Computed values

GeHfO₄ (R3̄m); LAK; reciprocal of the direction-averaged inverse hole effective mass: 0.978 m₀